r2SCAN+U gives Mn3Al2Ge3O12 garnet a volume per atom of 10.5 Å³/atom.

DFT-r2SCAN gives dibarium titanate (P2_1/c, #14) a net magnetization of 0.00 μB/atom.